Calculated properties

With r2SCAN+rVV10, we obtain for the reaction Ge2H6 → GeH3* + GeH3* on a-HfO2 with an OH site density of 6.7 sites/nm² (supercell area of 1.19 nm²) (remark: not checked against measurements; one patch of a glass that a learned potential made) a reaction energy from the separated reactants to the adsorbed products, with the surface annealed of -0.02 eV.